Computed values

According to r²SCAN, the neutral $\mathrm{V_{Ag}}$ defect in Ag$_3$Ga$_2$AlSe$_6$ (space group I$\bar{4}$) (2c site (0, 0.5, 0.25), under Ag-rich conditions) has a formation enthalpy of 0.8 eV.
At the r²SCAN level, the neutral $\mathrm{Vac_{Al}}$ defect in V$_3$Al (space group Pm$\bar{3}$n) (Al-rich regime) (remark: ends as V on Al's site beside a vacancy of V) shows a formation enthalpy of 3.5 eV.
At the r2SCAN+rVV10 level, the neutral $\mathrm{V_{N}}$ defect in C$_3$H$_5$NO$_2$SZn (space group P2$_1$2$_1$2$_1$) (N-rich regime) shows a formation enthalpy of 3.3 eV.
At the r²SCAN level, the neutral $\mathrm{V_{Sc}}$ defect in Sr$_3$ScRhO$_6$ (space group R$\bar{3}$c) (Sc-rich regime) shows a formation enthalpy of 9.7 eV.